Simulation summary

Task: estimate the PET-OMAD-S (machine-learned potential) result for InGa5BN7 (space group R3m) (remark: without LO-TO splitting).
Answer: top zone-centre optical mode 1103 1/cm

Task: estimate the GGA-PBEsol result for Li2SnTe3 (space group Imm2, no. 44) (remark: doubtful).
Answer: average high-frequency dielectric constant 8.400 and zero-frequency electronic refractive index (directional average) 2.898

Task: estimate the r²SCAN result for Pd5SiTi (space group P4/mmm, no. 123).
Answer: mean atomic volume 14.9 Å³ per atom

Task: estimate the r²SCAN+SOC result for Ti6CSb (space group R-3).
Answer: density of electronic states g(E) within roughly 0.2 eV on either side of the Fermi level 0.579 states/eV per atom

Task: estimate the vdW-DF3-opt2 result for NbSnTi2 (space group Cmcm, no. 63) (remark: doubtful: it includes the strain energy of another functional's geometry).
Answer: ΔEf -0.34 eV atom⁻¹

Q: What does DFT-LDA give for CS2 (space group C2/c, no. 15)?
A: The mean atomic volume is 22.4 Å³ per atom.

Q: What does GGA-PBEsol give for Cd2InNaSe4 (space group I-42m, no. 121)?
A: The harmonic mean of the directional hole effective masses is 0.286 m0, the polycrystalline shear modulus in the Voigt-Reuss-Hill approximation is 10.80 GPa, the Young's modulus E in the Hill approximation is 29.75 GPa, the elastic stiffness coefficient c11 is 51.98 GPa and the elastic stiffness coefficient c12 is 36.32 GPa.

Q: What does PBE0 give for GaS2Se4Y3 (space group P1, no. 1)?
A: The calculated bandgap is 3.21 eV.